Q: What does r2SCAN+rVV10 give for WMoTe2Se2 (P3m1, no. 156)?
A: The energy separation ΔE to the next valence band is 0.16 eV.

Task: estimate the r2SCAN+rVV10 result for KYGeSe4 (P21, no. 4).
Answer: energy separation ΔE to the next valence band 0.03 eV

Task: estimate the r2SCAN+rVV10 result for Ba(NH3)2Br2 (R-3m, no. 166).
Answer: energy separation ΔE to the next valence band 0.51 eV

Q: What does r2SCAN+rVV10 give for K3GaSe3 (C2/m, no. 12)?
A: The energy separation ΔE to the next valence band is 0.09 eV.

Task: estimate the r2SCAN+rVV10 result for C13H10ClN3OS (P-1, no. 2).
Answer: energy separation ΔE to the next valence band 0.04 eV

Q: What does r²SCAN give for PrHf3F15 (R3m, no. 160)?
A: The energy separation ΔE to the next valence band is 0.03 eV.

Task: estimate the r²SCAN result for BaPdSeO6 (P312, no. 149).
Answer: energy separation ΔE to the next valence band 0.25 eV

Task: estimate the r2SCAN+rVV10 result for C15H11Cl2N3O2S (P-1, no. 2).
Answer: energy separation ΔE to the next valence band 0.27 eV

Task: estimate the r2SCAN+rVV10 result for CoGeTe3 (R-3).
Answer: energy separation ΔE to the next valence band 0.05 eV

Q: What does r²SCAN give for spodumene (LiAlSi2O6)?
A: The energy separation ΔE to the next valence band is 0.12 eV.

Task: estimate the r2SCAN+rVV10 result for Fr2TeS2 (Cmc21, no. 36).
Answer: energy separation ΔE to the next valence band 0.10 eV

Q: What does r2SCAN+rVV10 give for CaGeBr (R-3m)?
A: The energy separation ΔE to the next valence band is 0.94 eV.

Q: What does r²SCAN give for Sr4Rh2HfO9 (P321)?
A: The energy separation ΔE to the next valence band is 0.00 eV.

Q: What does r²SCAN give for Ba4HfTi3O12 (I4mm, no. 107)?
A: The energy separation ΔE to the next valence band is 0.08 eV.

Task: estimate the r²SCAN result for Ca3SnH2 (Cmcm, no. 63).
Answer: energy separation ΔE to the next valence band 0.13 eV

Task: estimate the r²SCAN result for spinel silver molybdate.
Answer: energy separation ΔE to the next valence band 0.00 eV